tetragonal GeSi₃ in P4̄m2, #115, point defect Mo(Ge), ordered alloy by HSE06 => distance from the Mo atom to its nearest neighbour, Si (charge 0) 2.44 Å, displacement of the Mo atom from the lattice site (charge 0) 0.06 Å, distance from the Mo atom to its nearest neighbour, Si (charge -1) 2.40 Å, displacement of the Mo atom from the lattice site (charge -1) 0.03 Å